Simulation summary

## baddeleyite-type hafnium oxide, Sc–Cu complex (Sc_Hf–Cu_i), M_tot = 0 μ_B at q = +2, M_tot = 1 μ_B at q = +1
HISS results
remark: this method missed its lab check
transition level above valence band (+2/+1): 1.17 eV
transition level below conduction band (+2/+1): 5.41 eV

## rhombohedral barium titanate, Co incorporated on the Ba sublattice (CoBa)
DD-RSH-CAM results
remark: a further charge may be stable; this method missed its lab check
highest stable charge: 3 e
lowest stable charge: -1 e

## gaseous CF2Br, name: bromodifluoromethyl radical
G0W0@ωB97X-D3(BJ)//ωB97X-D3(BJ) results
remark: not checked against measurements
binding energy of occupied level 7 (counted from the highest, with levels of like energy grouped): 17.0 eV
binding energy of occupied level 8 (counted from the highest, with levels of like energy grouped): 18.2 eV
binding energy of occupied level 9 (counted from the highest, with levels of like energy grouped): 18.9 eV
binding energy of occupied level 10 (counted from the highest, with levels of like energy grouped): 19.1 eV
binding energy of occupied level 11 (counted from the highest, with levels of like energy grouped): 20.2 eV
binding energy of occupied level 12 (counted from the highest, with levels of like energy grouped): 22.8 eV

## non-crystalline GeSe2, reaction Ge-Se + H2 → Ge-H + H-Se of one molecule with one Ge-Se bond, after reaction at a typical 2.36 Å bond between the Ge under attack (4 Se neighbors) and the leaving Se (2 Ge neighbors, bond angle 102°)
r²SCAN+rVV10 results
remark: a learned potential made the glass
Bader charge of the attacked Ge: 1.08 e
Bader charge of the leaving Se: -0.19 e
Bader charge of the molecule's attacking H: -0.26 e
Bader charge of the transferred H: -0.03 e

## wurtzite aluminum nitride (space group P63mc, No. 186), Hf–O complex (HfAl–ON), charge -2, atom: O with 3 Al at 1.78 to 1.99 Å, 1 Hf at 2.09 Å and 1 N at 2.31 Å, part of the defect
PBEsol ΔSCF on r²SCAN geometries results
remark: such values missed their lab check
core-level O 1s binding-energy shift (relative to O on N's site at charge +1): -4.01 eV

## amorphous Ga-Zn oxide (Ga:Zn = 2:1), Zn atom (bonded to 5 O at 1.92 to 2.26 Å), defect-free, quenched sample 6
LAK on r²SCAN geometries results
remark: such values missed their lab check; a learned potential made the glass
quadrupole coupling C_Q of ⁶⁷Zn: -23.2 MHz

## monoclinic ZrO2 (space group P21/c), La on Zr's site next to N on O's site, charge +3, spin 1/2, on the O site with 3 Zr at a mean 2.09 Å, about C1 symmetry, nucleus: Zr with 7 O at 2.04 to 2.44 Å, 3.41 Å from the atom with the most spin
hybrid DFT (HSE06) results
quadrupole coupling eQVzz/h of ⁹¹Zr: -43.0 MHz
field-gradient asymmetry η: 0.70
net spin on the atom (in its Voronoi cell): 0.008 electrons
net s spin on the atom (in its PAW sphere): 0.001 electrons
net p spin on the atom (in its PAW sphere): 0.001 electrons
net d spin on the atom (in its PAW sphere): 0.004 electrons

## wurtzite gallium nitride, interstitial Ir (Ir_i), charge 0, spin 1/2, about Cs symmetry, nucleus: Ga with 4 N at 1.91 to 1.96 Å, 4.28 Å from the atom with the most spin
hybrid DFT (HSE06) results
remark: the isotropic part lacks core polarization
principal ⁶⁹Ga hyperfine value (smallest in size): -10.7 MHz
principal ⁶⁹Ga hyperfine value (middle in size): -11.4 MHz
principal ⁶⁹Ga hyperfine value (largest in size): -12.4 MHz

## Al2O3 on In3GaZn2O8 (both amorphous), O atom (bonded to 1 Zn at 1.96 Å, 2 In at 2.10 to 2.16 Å and 1 Ga at 2.14 Å; 5.0 Å from the defect's centre; 6.8 Å into the amorphous In3GaZn2O8 from the interface) at an O vacancy (charge +2; 6.8 Å into the amorphous In3GaZn2O8 from the interface) in a stack
HSE06 ΔSCF results
remark: atoms' shifts narrowly missed their lab check; one small model of the interface; includes a wider rearrangement of the stack; an unsure alignment
core-level O 1s binding-energy shift (relative to the mean line inside the amorphous In3GaZn2O8 without the defect): 0.11 eV

## clean (110) facet of GaP, etch step *PH2 + *PH → *P + PH3(g) (PH3 forming from PH2 and a neighbouring PH; once the site has reacted with 3 HF), lateral cell size: 1.25 nm²
HSE06-D3(BJ)//r²SCAN+rVV10 results
remark: not checked against measurements; the initial surface may have a lower form
activation barrier: 0.84 eV

## zinc- and titanium-codoped wurtzite GaN, with 8.33% and 8.33% of cation sites occupied, respectively, (0001) film under -2% biaxial strain, one quasirandom Ga40Zn4Ti4N48 supercell, lowest of the unconstrained polarization-reversal paths found, 48 f.u. reversed
DFT (r2SCAN) results
remark: not checked against measurements
switching barrier: 109.3 meV per formula unit

## initially bare Si0.5Ge0.5(100)-p(2×2) with buckled dimers after adsorption of 9.8 O per nm², removal of one surface atom as SiO(g), in-plane supercell area: 1.23 nm2
RPBE//r²SCAN+rVV10 results
remark: not checked against measurements; a rebuilt layer, which a real surface needn't reach; an upper bound; one random arrangement of the alloy
removal energy (at the easiest site found, with any ligands taken from the surface): 3.66 eV

## In-Ga-O in the amorphous phase (In:Ga at. ratio 2:1), In atom (bonded to 6 O; 2.07 Å from the defect) at an O vacancy (charge +2; the missing O was bonded to 2 In and 1 Ga; nearest metals In at 2.0 Å, In at 2.1 Å, Ga at 2.4 Å, In at 2.9 Å and Ga at 3.4 Å)
DFT (r2SCAN) results
remark: such values missed their lab check, which had only other elements; a learned potential made the glass; includes a lasting rearrangement of the glass
quadrupole coupling C_Q of ¹¹⁵In: 175 MHz
field-gradient asymmetry η: 0.76

## Al7BN8 (space group Cm, No. 8), Ni incorporated on the B sublattice (NiB), ordered alloy, at the chemical-potential limit that minimizes the defect formation energy, μ_Ni = 0 eV and μ_B = -1.72 eV referenced to the elements
r²SCAN with HSE06 band edges results
remark: the host itself is unstable; the chemical potentials are unsure; not converged with the cell's size; the defect may not keep this charge in a larger cell; not checked against measurements
formation energy with Fermi level at valence band top (charge +2): 0.40 eV

## β-Si3N4(0001) with surface densities of 6.0 nm⁻² for NH2 and 6.0 nm⁻² for NH, band of the Mo-N stretch of N bonded to C and Mo (mixed with the C-N stretch of N bonded to C and Mo; bend of NH bonded to Mo and Si; one mode per cell) at the reacting site after the step N-H* + Mo(NtBu)2(NMe2)2 → N-Mo(NtBu)2(NMe2)* + HNMe2, slab model with a cell area of 1.5 nm²
DFT (PBEsol) results
remark: the product may have lower forms
mean length of the stretching bonds: 1.772 Å

## amorphous In-Ga oxide (In:Ga = 1:2), O atom (bonded to 2 In and 2 Ga; 3.51 Å from the defect) at interstitial H (charge -1; as a hydroxyl; nearest metals Ga at 2.5 Å, Ga at 2.6 Å, In at 2.9 Å, In at 3.1 Å and Ga at 3.3 Å)
DFT (r2SCAN) results
remark: not checked against measurements; a learned potential made the glass; it may ionize in a larger cell; metals trap two of the electrons, and in HSE06 such forms are almost never as stable as charge +1; without the cell's charged background, about 0.2 eV higher per unit of positive charge; with the core hole its sign may differ
initial-state O 1s binding-energy shift (relative to its element's mean in the defect-free film): -0.03 eV
initial-state O 1s binding-energy shift (relative to the same atom without the defect): 0.08 eV

## rock salt Al0.75Sc0.25N with Zn on 2.08% of the cation sites and Zr on 2.08% of the cation sites, stress-free, one quasi-random Al34Sc12ZrZnN48 cell
DFT (PBEsol) results
remark: not checked against measurements
lattice constant a: 4.192 Å

## amorphous InGaZnO_x (In/Ga/Zn molar ratio 1/4/1), Zn atom (bonded to 4 O; 3.38 Å from the defect) at an O vacancy holding two H (charge 0; as two H on metals; the missing O was bonded to 3 Ga and 1 Zn; nearest metals Ga at 1.7 Å, Ga at 2.0 Å, Ga at 2.4 Å, Zn at 2.7 Å and Ga at 3.5 Å)
HSE06 on r²SCAN geometries results
remark: such values missed their lab check; a learned potential made the glass
quadrupole coupling C_Q of ⁶⁷Zn: -25.2 MHz

## the reaction Ni(tmeda)* → Ni(CH3N(CH2)CH2CH2N(CH3)CH3)* + H* on Al-terminated NiAl(100), tmeda: tetramethylethylenediamine
optB88-vdW//rev-vdW-DF2 results
remark: this method puts whole depositions too far uphill
reaction energy (each species adsorbed separately): -0.80 eV

## zincblende aluminum arsenide (space group F-43m, No. 216), Be–Te complex (BeAl–TeAs), charge 0, C3v symmetry, local vibrational mode: the only one, 2-fold degenerate
HSE06 at r²SCAN's lattice results
harmonic wavenumber (64-site cell, one k-point): 514 cm-1

## loss of one H atom from adsorbed SiH2I2 to the surface, forming SiHI2* and H*, on Si-terminated NbSi2(10-12)
harmonic transition-state theory on RPBE//rev-vdW-DF2 results
remark: an adsorbate has partly split; the barrier may be far too high, as the top wasn't joined to the reactant; it probably has a faster way to split; no saddle, as the path falls straight to the products; further bonds break past the saddle
log10 of the forward rate constant in s⁻¹ (200 °C): 10.1
log10 of the forward rate constant in s⁻¹ (300 °C): 10.6
log10 of the forward rate constant in s⁻¹ (400 °C): 10.9

## reaction Rh(C2H4)2(acac)* → Rh(C2H4)2* + acac* on Rh(211) precovered with 7.3 CO per nm², 1.78 nm² cell, acac: acetylacetonate
harmonic transition-state theory on optB88-vdW//rev-vdW-DF2 results
remark: the same calculation in rev-vdW-DF2 missed its lab check on clean surfaces' barriers; the barrier may be far too high, as the path may not begin at the reactant's lowest pose; a lower path may have been missed; may be too fast, as any rise to the separated fragments isn't counted
log10 of the forward rate constant in s⁻¹ (200 °C): 3.9
log10 of the forward rate constant in s⁻¹ (300 °C): 5.5
log10 of the forward rate constant in s⁻¹ (400 °C): 6.7
log10 of the reaction probability per collision from the gas (300 °C, if the layer doesn't block it): 0.0

## sinoite (disilicon dinitride oxide), interstitial As (As_i), lowest-energy structure on the migration pathway
hybrid DFT (HSE06) results
remark: a rival form or path lies close; not checked against measurements
relaxation volume (charge +1, Fermi level at the valence band top): 6.7 Å³
relaxation volume (charge +1, Fermi level at the conduction band bottom): 16.0 Å³

## ZB gallium arsenide, interstitial C (C_i), lowest-energy configuration for each charge state
hybrid DFT (HSE06) results
relaxation volume (charge +1, Fermi level at the valence band top): 14.9 Å³
relaxation volume (charge +1, Fermi level at the conduction band bottom): 33.7 Å³
slope of the formation energy with tensile biaxial strain in the (001) plane (charge +1, Fermi level at the valence band top, minimum over orientations): -156 meV/%
slope of the formation energy with tensile biaxial strain in the (001) plane (charge +1, Fermi level at the valence band top, maximum over orientations): 80 meV/%
slope of the formation energy with tensile strain under uniaxial stress along [110] (charge +1, Fermi level at the valence band top, minimum over orientations): -76 meV/%
slope of the formation energy with tensile strain under uniaxial stress along [110] (charge +1, Fermi level at the valence band top, maximum over orientations): 90 meV/%

## SiI3OCH(CH2N(CH3)2)(CH3) adsorbed on Ni/Si-terminated NiSi(010) (axes b < a < c)
optB88-vdW//rev-vdW-DF2 results
remark: the same calculation in rev-vdW-DF2 missed its lab check; the surface itself rearranges
adsorption energy (negative if bound): -1.83 eV
formation energy (against CH4(g), NH3(g), H2O(g), SiH4(g), HI(g) and H2(g)): -0.38 eV

## centrosymmetric orthorhombic (Pbcn) Hf0.75Zr0.25O2 with Ca dopants on 3.12% of the metal sites and dopant-compensating vacancies on 1.56% of the O sites, fully relaxed, single Hf23Zr8CaO63 SQS
DFT (PBEsol) results
remark: not checked against measurements
shortest edge of the pseudocubic cell: 4.952 Å
middle edge of the pseudocubic cell: 5.199 Å
longest edge of the pseudocubic cell: 5.666 Å

## the reaction Ru(EtCp)(dmpd)* + O* → Ru(EtCp)* + CH3C(CH2)CHC(CH3)CH2O* on Ru(0001) precovered with 5.0 O per nm², 1.59 nm² cell, dmpd: 2,4-dimethylpentadienyl
harmonic transition-state theory on RPBE//rev-vdW-DF2 results
remark: the path may rise further; only an estimate, as no saddle converged; may be too fast, as any rise to the separated fragments isn't counted
log10 of the forward rate constant in s⁻¹ (200 °C, per site at unit coverages): -12.6
log10 of the forward rate constant in s⁻¹ (300 °C, per site at unit coverages): -8.2
log10 of the forward rate constant in s⁻¹ (400 °C, per site at unit coverages): -5.0

## intermediate 1 for Si-N scission in Si(NH2)(OH)2-N(SiH3)2 (Si3N4 cluster model) by aqueous H2F3⁻, 3 further explicit waters, etchant at 1 mol/L, associative path; at this point: adduct
ωB97M-V/SMD//B3LYP-D4 results
Si-N Wiberg bond order (bond to the leaving group): 0.70
intrinsic atomic orbital charge on the central Si: 1.84 e
intrinsic atomic orbital charge on the leaving N: -1.34 e
Si-F Wiberg bond order (new bond): 0.48

## heavily sulfur-doped BP (F-43m, 2.7×10²¹ dopant atoms/cm³ on 6.25% of the phosphorus sites), periodically repeated neutral dopants, lattice constants fixed at the undoped r2SCAN values, no SOC
DFT (r2SCAN) results
remark: the same calculation in HSE06 missed its lab check
Fermi level above the valence band edge: 1.869 eV
optical effective mass of the electrons: 0.455 m_e
unscreened plasma energy: 2.85 eV

## rock salt GaN with Mg on 37.5% of the cation sites and W on 12.5% of the cation sites, stress-free, one quasi-random Ga24Mg18W6N48 cell
HSE06 on r²SCAN+rVV10 geometries results
remark: not checked against measurements
highest filled level relative to the wurtzite phase's (aligned at the anions): -0.63 eV
lowest empty level relative to the wurtzite phase's (aligned at the anions): 0.76 eV

## α-cristobalite SiO2(101) slab bearing 4.9 single silanols (≡Si-OH) per square nanometer of surface, band of the C-H stretch of CH bonded to two C and O (3 modes per cell) at the reacting site after the step O-H* + Hf(OiPr)4 → O-Hf(OiPr)3* + iPrOH, slab model with a cell area of 1.6 nm²
rev-vdW-DF2 results
remark: such values missed their lab check in r2SCAN+rVV10; the product may have lower forms
harmonic wavenumber (intensity-weighted mean): 2890 cm-1

## interstitial B at the coincidence interface of tetragonal MoSi2(110) with Ti(0001), one solute atom per 0.71 nm², matched at 4:9 surface cells, rotated by 0.1°, Ti strained by 2.8% and 2.5%
RPBE results
remark: the same calculation in r2SCAN missed its lab check; an idealized interface, with no sites tried inside the Ti; a lower, rearranged form isn't counted; the conductor would break within itself first
Rice-Wang change in the work of separation per solute atom (negative if embrittling) (solute on the MoSi2 fracture surface): 0.59 eV